First-principles data

Within DFT (PBEsol), PbBeZn2S4 (P3m1) (remark: without LO-TO splitting) is found to have a maximum zone-center phonon frequency (no LO-TO splitting) of 523 cm-1.
Within hybrid DFT (HSE06), CdCN2 (No. 166) is found to have a calculated E_gap of 3.6 eV.
Within DFT (r2SCAN), AlTiPt6 (No. 123) is found to have an electron-phonon resistivity at 300 K of 31 micro-ohm cm.
MgCdSn2P2As2 (P1) (-1.5% uniaxial strain along [100]) was studied in DFT (r2SCAN) (remark: without LO-TO splitting), where its maximum zone-center phonon frequency (no LO-TO splitting) equals 357 cm-1.
Within PET-MAD-S 1.6 (machine-learned potential), ordered Cs0.4Li0.6I (No. 12) is found to have an enthalpy of formation of -1.7 eV atom⁻¹.
TaNbMoAl (No. 99) was studied in DFT (r2SCAN), where its electron-phonon resistivity at 300 K equals 29 micro-ohm cm.
Within r2SCAN-L, TaTi3C4 (No. 221) is found to have an electronic density of states near the Fermi level (within about 0.2 eV) of 0.225 states/eV per atom.
Within PET-OMat-S (machine-learned potential), BaMgCu2P2 (No. 164) is found to have a cell volume per atom of 19 Å3/atom.
Within PET-OMat-S (machine-learned potential), TaNbZnNi (No. 99) (remark: without LO-TO splitting) is found to have a maximum zone-center phonon frequency (no LO-TO splitting) of 232 cm-1.
Within SCAN+rVV10, ordered Si0.5Sn0.5 (No. 44) (-3% uniaxial deformation along [001]) (remark: doubtful: the gap is so narrow that the bands may be crossed or inverted) is found to have a calculated lowest direct bandgap of 0.023 eV.
Within DFT (PBEsol), CrB-type YSi (+0.8% uniaxial deformation along [100]) is found to have a lowest zone-center optical phonon frequency (negative if imaginary) of 149.1 cm-1.
Ti3LiAl2 (No. 65) was studied in hybrid DFT (HSE06), where its electronic density of states near the Fermi level (within about 0.2 eV) equals 0.639 states/eV per atom.